Calculated properties

At the HSE12 level, CoNi4 (I4/m) shows a net magnetic moment of 1.07 μB per atom.
At the DFT-r2SCAN level, MnSe (R-3m) shows a net magnetic moment of 0.00 μB per atom.